First-principles data

[r2SCAN+rVV10] bare Ru(0001), reaction TiBr4 → TiBr4* (between the inhibitors) at a full inhibitor layer of (dimethylamino)trimethylsilane (bound by SiMe3(NMe2) → SiC5H14N* + ½ H2; 1.9 per nm²), 1.57 nm² cell (remark: not checked against measurements; the inhibitors move aside, over an unknown barrier; the top may be a constrained point on the way into the layer): ΔETS (vs. separated reactants) = -0.87 eV
[ωB97M-V//r2SCAN+rVV10] amorphous SiO2 film surface with an areal OH density of 4.1/nm², reaction [C7H5O2]* + HfCl4 → Cl* + [C7H5O2]HfCl3 at a full inhibitor layer of benzoic acid (bound by PhCOOH + OH* → C7H5O2* + H2O; 3.4 per nm²), 1.45 nm² cell (remark: not checked against measurements; an unconfirmed saddle; one patch of a glass that a learned potential made; the slab has a lower form): ΔETS (vs. separated reactants) = 0.19 eV, surface reaction barrier starting from the adsorbed state = 1.31 eV
[r2SCAN+rVV10] bare W(110), reaction Si(OH)(OtBu)3 → Si(OH)(OtBu)2* + OtBu* (Si(OH)(OtBu)3 = tris(tert-butoxy)(hydroxy)silane) at a full inhibitor layer of (dimethylamino)trimethylsilane (bound by SiMe3(NMe2) → SiC5H14N* + ½ H2; 2.0 per nm²), less one molecule per cell,, 1.48 nm² cell (remark: not checked against measurements; an unconfirmed saddle): ΔETS (vs. separated reactants) = 0.77 eV, surface reaction barrier starting from the adsorbed state = 2.19 eV, ΔE‡ shift of the TS level by the inhibitor (inhibited − uninhibited, best site on each) = 2.64 eV
[HSE06-D3(BJ)//r2SCAN+rVV10] Si(100)-2×1 fully covered by H–Si–Si–NH2 dimers with the same orientation along the row, reaction [C4H9S]* + Ru(EtCp)2 → EtCp* + [C4H9S]Ru(EtCp) (Ru(EtCp)2 = bis(ethylcyclopentadienyl)ruthenium) at a full inhibitor layer of butanethiol (bound by BuSH + NH2* → C4H9S* + NH3; 3.4 per nm²), 1.18 nm² cell (remark: not checked against measurements; from a constrained structure, not a true saddle): ΔETS (vs. separated reactants) = 4.52 eV, surface reaction barrier starting from the adsorbed state = 5.22 eV
[ωB97M-V//r2SCAN+rVV10] amorphous HfO2 with 6.7 OH per nm², reaction O-H* + HfCl4 → O-HfCl3* + HCl at a full inhibitor layer of 1,2-ethanedithiol (bound by ethanedithiol + OH* → C2H5S2* + H2O; 3.3 per nm²), less one molecule per cell,, 1.19 nm² cell (remark: not checked against measurements; an unconfirmed saddle; one patch of a glass that a learned potential made): ΔETS (vs. separated reactants) = -0.41 eV, surface reaction barrier starting from the adsorbed state = 1.13 eV, ΔE‡ shift of the TS level by the inhibitor (inhibited − uninhibited, best site on each) = 1.19 eV
[ωB97M-V//r2SCAN+rVV10] amorphous WO3 with 4.1 × 10¹⁴ OH/cm² (model of W native oxide), reaction [C4H9O3P]H* + MoO2Cl2 → [C4H9O3P]MoO2Cl* + HCl at a full inhibitor layer of butylphosphonic acid (bound by BuPO3H2 + OH* → PC4H10O3* + H2O; 1.4 per nm²), 1.46 nm² cell (remark: not checked against measurements; one patch of a glass that a learned potential made): ΔETS (vs. separated reactants) = -0.08 eV, surface reaction barrier starting from the adsorbed state = 0.62 eV, energy of the adsorbed products relative to the separated reactants = -0.50 eV, reaction energy between isolated reactants and isolated products = -0.16 eV
[r2SCAN+rVV10] bare Cu(111), reaction [C2H4S2]H* + HfCl4 → [C2H4S2]HfCl3* + HCl at a full inhibitor layer of 1,2-ethanedithiol (bound by ethanedithiol → C2H5S2* + ½ H2; 6.1 per nm²), less one molecule per cell,, 1.48 nm² cell (remark: not checked against measurements; from a constrained structure, not a true saddle; the products lie above the transition state; the reference layer relaxed to a lower form): ΔETS (vs. separated reactants) = -0.32 eV
[rev-vdW-DF2//r2SCAN+rVV10] bare Pt(111) surface, reaction C2H3O2* + H2O → AcOH + OH* at a full inhibitor layer of acetic acid (bound by AcOH → C2H3O2* + ½ H2; 7.2 per nm²), 1.67 nm² cell (remark: r2SCAN+rVV10 missed its lab check on layers' densities and losses; a higher saddle may lie on the way): ΔETS (vs. separated reactants) = 0.21 eV
[rev-vdW-DF2//r2SCAN+rVV10] clean TiN(100) surface, reaction Ru(EtCp)2 → C14H17Ru* + H* (by C-H scission, on the surface's metal atoms; Ru(EtCp)2 = bis(ethylcyclopentadienyl)ruthenium) at a full inhibitor layer of methanesulfonic acid (bound by MeSO3H → CH3SO3* + ½ H2; 5.6 per nm²), 1.78 nm² cell (remark: not checked against measurements; a surface atom is drawn up, over an unknown barrier; from a constrained structure, not a true saddle; its electronic state is in doubt): ΔETS (vs. separated reactants) = 6.28 eV, surface reaction barrier starting from the adsorbed state = 6.88 eV, ΔE‡ shift of the TS level by the inhibitor (inhibited − uninhibited, best site on each) = 5.80 eV
[r2SCAN+rVV10] bare Mo(110) surface, reaction C4H10N* + H2 → BuNH2 + H* at a full inhibitor layer of butylamine (bound by BuNH2 → C4H10N* + ½ H2; 5.9 per nm²), 1.54 nm² cell (remark: this method missed its lab check on layers' densities and losses; a barrierless path may exist; a higher saddle may lie on the way): ΔETS (vs. separated reactants) = 0.21 eV, largest Ea from a path minimum = 1.63 eV
[HSE06-D3(BJ)//r2SCAN+rVV10] amorphous Al2O3 with 7.2 OH per nm², reaction O-[C3H9Si]* + ZnEt2 → O-ZnEt* + [C3H9Si]Et (ZnEt2 = diethylzinc) at a full inhibitor layer of (dimethylamino)trimethylsilane (bound by SiMe3(NMe2) + H* → SiC3H9* + C2H7N; 2.7 per nm²), less one molecule per cell,, 1.11 nm² cell (remark: not checked against measurements; one patch of a glass that a learned potential made; the slab has a lower form): ΔETS (vs. separated reactants) = 1.19 eV, surface reaction barrier starting from the adsorbed state = 2.44 eV, energy of the adsorbed products relative to the separated reactants = -0.11 eV, reaction energy between isolated reactants and isolated products = 0.56 eV
[optB88-vdW//r2SCAN+rVV10] OH-functionalized 4H-SiC(0001) with one group on each top-layer Si atom, reaction Mo(PhEt)2 → Mo(PhEt)* + PhEt (Mo(PhEt)2 = bis(ethylbenzene)molybdenum), 0.98 nm² cell (remark: r2SCAN+rVV10 missed its lab check on barriers; a lower path may exist; crowded by its periodic images; on the hexagonally stacked one of this polytype's two terraces; the path was followed in a higher electronic state; the saddle covers only part of the step; the saddle may be that of another motion): ΔETS (vs. separated reactants) = 1.05 eV